Computed values

| formula | system | method | difference in outward supercell dipole between the transition state and the starting surface (TS minus surface) [e Å] | charge q on the reacting F at the TS geometry by Hirshfeld partitioning [e] | charge q on the reacting O at the TS geometry by Hirshfeld partitioning [e] | Δμ per cell along the outward normal (final minus initial surface, any gaseous product removed) [e Å] |
|---|---|---|---|---|---|---|
| Si(100)-(2×1), with one NH2 and one H on each dimer, and every NH2 on the same side of the row | etch step (*Si)2(*SiH)Si(NH2) + HF(g) + H2O(g) → (*Si)(*SiH)SiF(NH2) + *SiH + H2O(g) (HF breaking the Si-Si back bond, with H2O as the proton's relay), 1.18 nm² cell | r2SCAN+rVV10 | -0.16 | -0.30 | -0.23 | 0.00 |